gaseous CClBr2, name: dibromochloromethyl radical | ωB97M-V//ωB97X-D3(BJ) | contribution of carbon 2p atomic orbitals to the molecular orbital holding the excess electron in the relaxed anion: 36 % | contribution of bromine 4p atomic orbitals to the molecular orbital holding the excess electron in the relaxed anion: 29 % | contribution of carbon 2s atomic orbitals to the molecular orbital holding the excess electron in the relaxed anion: 20 % | contribution of chlorine 3p atomic orbitals to the molecular orbital holding the excess electron in the relaxed anion: 12 % | RMS radius of the excess-electron orbital in the relaxed anion: 1.9 Å